Calculated properties

KSrBr3 (space group R-3)
functional: PBEsol
second-order elastic constant C<sub>13</sub>: 11.51 GPa
second-order elastic constant C<sub>33</sub>: 16.33 GPa
second-order elastic constant C<sub>44</sub>: 5.40 GPa
ν<sub>VRH</sub>: 0.362

monoclinic NbSnSe<sub>4</sub> (space group C2/m, No. 12), 2D sheet, 2 monolayers
functional: r2SCAN
remark: doubtful
work function φ: 5.5 eV

NbMn (space group Pm-3m)
functional: r2SCAN
length of lattice vector a: 3.051 Å
density ρ: 8.647 g/cm³
mean nearest-neighbor separation: 2.642 Å
average distance d<sub>avg</sub> from Mn to the 8 nearest atoms: 2.642 Å

monoclinic PbCd<sub>2</sub>Se<sub>3</sub> (space group C2/c, No. 15), (010) facet, 6.2 Å thin film
functional: r2SCAN
electron affinity (EA): 4.0 eV

monoclinic La<sub>6</sub>CuSe<sub>5</sub> (space group C2/m, No. 12), (010) facet, 12.7 Å thin film
functional: r2SCAN
mean density of states in a window of roughly ±0.2 eV centred on E<sub>F</sub>: 0.601 states/eV per atom

hexagonal La<sub>3</sub>RuIn (space group P6<sub>3</sub>/mmc, No. 194)
functional: PBEsol
bulk modulus B: 46 GPa

orthorhombic UPt (space group Cmcm, No. 63)
functional: LDA
calculated band gap: 0.0 eV
experimental value: UPt (phase not stated): band gap = 0 eV (a metal, no gap)

hexagonal MgCo<sub>6</sub>P<sub>4</sub> (space group P-6m2, No. 187), As<sub>P</sub> center (9-fold site), 1/12 substitution
functional: BEEF-vdW
mean density of states in a window of roughly ±0.4 eV centred on E<sub>F</sub>: 0.631 states/eV per atom